Computed values

* tetragonal La2Sb(100) slab in I4/mmm, #139, 4.7-Å-thick slab: PET-OMat-S (machine-learned potential) surface energy 0.66 J/m²
* HfZrN2 in P-6m2, neutral Hf-on-Zr antisite, 36-atom cell: PBEsol mean outward shift of the defect site's first shell of neighbours -0.019 Å, largest shift of a host atom 0.020 Å
* CuPt-ordered InGaP2 in R3m, neutral Ga vacancy, 28-atom cell: LDA theoretical widest gap near the Fermi level 0.391 eV, theoretical gap between filled and empty levels 0.000 eV; vs experimental value: undoped InGaP2 (CuPt-ordered, R3m): band gap 1.8 eV (298 K, approximate, spontaneously ordered sample)
* trigonal Ga2NP in P3m1, #156: PBEsol density of states within about 0.4 eV of the Fermi level 0.077 states/eV per atom